{"compound": "La6Pd13Zn4", "space_group": "Im-3m, cubic", "system": "crystal structure from r2SCAN", "method": "HSE06 + Boltzmann transport with a constant mean free path", "remark": "the same calculation in r2SCAN missed its lab check", "Hall carrier concentration n_H at 295 K (from the magnitude of the mean R_H) [×10²² cm⁻³]": 3.50, "Hall mobility per nanometre of carrier mean free path (T = 295 K) [cm²/Vs]": 0.653}
{"compound": "amorphous Si3N4 with 4.3 NH2 and 4.3 NH per nm²", "system": "HfCl4 adsorbed on a full inhibitor layer of methanesulfonic acid (bound by MeSO3H + NH2* → CH3SO3* + NH3; 3.4 per nm²), 1.16 nm² cell", "method": "r2SCAN+rVV10", "remark": "not checked against measurements; one patch of a glass that a learned potential made; the slab has a lower form", "energy of molecular adsorption, with negative values meaning bound [eV]": -1.41}
{"compound": "otherwise H-covered Si(110)", "system": "band of the Si-H stretch of SiH bonded to two Cl and Ge (one mode per cell) at the reacting site after the step SiH2Cl2(g) → SiHCl2* + H* (at two bonded surface atoms (bare Ge and bare Ge)), 1.3 nm² cell", "method": "r2SCAN+rVV10", "remark": "the product may have lower forms", "d_avg of the bonds involved in the stretching mode [Å]": 1.474, "interatomic force constant along the bond axis, from the Cartesian Hessian [eV/Å²]": 17.7}
{"compound": "bare TiN(100) surface", "system": "Mo(C6H6)2 adsorbed, cell footprint 1.16 nm²", "method": "optB88-vdW//r2SCAN+rVV10", "remark": "not checked against measurements; a structure isn't fully relaxed", "energy of molecular adsorption, with negative values meaning bound [eV]": -0.88}